First-principles data

compound; symmetry; theory; remark; formation energy per atom [eV per atom]
rhombohedral Cs4BeP2; No. 166; r2SCAN+SOC; doubtful: it includes the strain energy of another functional's geometry; -0.5
Zr4VIrGa2; I4/mmm; PBEsol; -; -0.5
tetragonal Y2Co2In; No. 127; r²SCAN; doubtful: it relaxed to a cell whose proportions differ from the given one's by over 8%; -0.3
tetragonal Sn4S5; No. 87; MACE-MPA-0 (machine-learned potential); -; -0.4